First-principles data

compound  space group  functional  result
LaCoSi  P4/nmm  MACE-MPA-0 (machine-learned potential)  volume 19.8 Å³/atom
PdNi2InSb  P3m1  DFT (r2SCAN)  elastic constant C33 222.9 GPa; elastic constant C44 49.86 GPa; Poisson's ratio (Hill average) 0.337; longitudinal speed of sound in a polycrystal 4.633 km/s; transverse speed of sound in a polycrystal 2.299 km/s; elastic Debye temperature 302.6 K